Simulation summary

Compound, Method, Internuclear separation of the reacting Zr–N bond in the first reactant [angstrom], Zr–N Mayer bond order in the first reactant (reacting bond), Hirshfeld charge of Zr in the first reactant [e], "Al–Cl bond length (reacting bond, second reactant) [angstrom]", Mayer's bond order for the reacting aluminum-chlorine bond in the second-listed reactant, Hirshfeld charge on Al in the second reactant [e]
gas-phase ligand exchange Zr(N(CH3)2)4 + AlCl3 → Zr(N(CH3)2)3Cl + Al(N(CH3)2)Cl2, ωB97X-D3(BJ), 2.05, 0.90, 0.67, 2.07, 1.27, 0.54